Calculated properties

DFT (r2SCAN) predicts that LiZr2As3O12 (No. 167) has an enthalpy of formation of -2.3 eV atom⁻¹.

r2SCAN+rVV10 gives NaTlTiCl6 (P312) a calculated VBM–CBM gap of 1.6 eV.

DFT (r2SCAN) gives Pd4Te3Se2 (No. 12) a Vzz at the Se nucleus of 3.90 ×10²¹ V/m² and a ηQ(Se) of 0.52.

r2SCAN+rVV10 gives Sr2O2Br3 (No. 12) an enthalpy of formation of -2.0 eV atom⁻¹.

DFT (r2SCAN) gives sodium platinum oxide (NaPt3O4) (No. 223) a Drude plasma frequency of 4.22 eV, an rms band velocity at the Fermi level of 7.85 ×10⁵ m/s and an interconnect figure of merit ρλ of 22.4 ×10⁻¹⁶ Ω m².

DFT (r2SCAN) gives Ca2Mg2Ni15 intermetallic (No. 166) a net magnetization of 0.4 Bohr magnetons per atom.

DFT (r2SCAN) predicts that LiSbSiO5 (No. 15) has an O 2p PDOS per atom integrated over occupied states of 5.2 and a centre of gravity of the occupied O 2p states with respect to the top of the valence band of -2.51 eV.

DFT (r2SCAN) predicts that barium indium silicide (Ba5In5Si) (No. 187) has an average Bader charge of Ba of 1.12 e, an average Bader charge of In of -0.69 e and an average Bader charge of Si of -2.14 e.

r2SCAN+rVV10 predicts that ordered Na0.5Li0.5YCl4 (No. 65) has a calculated VBM–CBM gap of 4.3 eV.

DFT (r2SCAN) predicts that K2LiPdF6 (I4/mmm) has a calculated VBM–CBM gap of 1.0 eV.

DFT (r2SCAN) gives Na3SF (Pnma) an energy separation between the two highest valence bands of 0.00 eV.

DFT (r2SCAN) gives G-phase Ni16Nb6Ge7 (remark: metallic, and in good metals electrons carry most of the heat) a κe (Wiedemann–Franz, 300 K) of 7.6 W m-1 K-1, a Pugh ratio (K/G) of 2.25, a compressional wave velocity of 6.18 km s⁻¹, a shear-wave speed cs of 3.26 km s⁻¹, a mean acoustic wave velocity of 3.65 km s⁻¹, a Debye temperature θD of 466 K and a minimum lattice contribution to the thermal conductivity of 1.3 W m-1 K-1.

r2SCAN+rVV10 predicts that LaAsOSe2 (No. 129) has an energy separation between the two highest valence bands of 0.00 eV.

DFT (r2SCAN) gives La6Mg23P (Fm-3m) an interband contribution to ε2 at 3 eV of 11 and an interband contribution to ε2 at 5 eV of 3.3.

r2SCAN+U gives nickel chromite (No. 141) an elastic stiffness C11 of 325 GPa, an elastic stiffness C12 of 135 GPa, an elastic stiffness C13 of 160 GPa, an elastic stiffness C33 of 206 GPa, an elastic stiffness C44 of 79.4 GPa and an elastic stiffness C66 of 47.3 GPa.

r2SCAN+rVV10 predicts that LaSe2S (Cmcm) has a ratio of absorption cross-section to particle volume for a small sphere suspended in water at wavelengths of 400 to 700 nm of 39 μm²/μm³ and a ratio of absorption cross-section to particle volume for a small sphere suspended in water at wavelengths of 700 to 1350 nm of 0.79 μm²/μm³.